Computed values

compound	space group	case	method	remark	isotropic ⁶⁹Ga hyperfine coupling a [MHz]	axial ⁶⁹Ga hyperfine coupling b (A∥ = a + 2b) [MHz]
wurtzite gallium nitride	P63mc, #186	F_N–V_Ga complex, charge +2, spin 3/2, about Cs symmetry, nucleus: Ga with 4 N at 1.93 to 1.94 Å, 1.93 Å from the atom with the most spin, mean of 2 alike, the higher in isotropic coupling's size of 2 such	HSE	a state with opposed spins is lower; the ground state is unsure; the isotropic part lacks core polarization	-36.2	-0.40
β-gallium oxide	C2/m, #12	V_Ga–H_i complex, charge -1, spin 1/2, on the Ga site with 4 O at a mean 1.84 Å, about Cs symmetry, nucleus: Ga with 4 O at 1.82 to 1.86 Å, 4.27 Å from the atom with the most spin	r²SCAN on HSE06 geometries	the isotropic part lacks core polarization; in a test radical the isotropic part was over 25% off the all-electron value	-5.83	0.43
IGZO	P2/m, #10	V_In defect, Ga and Zn ordered in rows, charge -2, spin 1/2, on the In site with 6 O at a mean 2.19 Å, about Cs symmetry, nucleus: Ga with 5 O at 1.87 to 2.17 Å, 4.8 Å from the atom with the most spin, mean of 2 alike	r²SCAN on HSE06 geometries	the isotropic part lacks core polarization; in a test radical the isotropic part was over 25% off the all-electron value	-7.28	0.30